According to r2SCAN, PdAuSn8 in C222 (-3% biaxial strain in the (100) plane) (remark: doubtful) has an electronic DOS in a window of about ±0.2 eV centered on the Fermi energy of 0.377 states/eV per atom and an E_strained − E_unstrained of 13.39 meV per atom.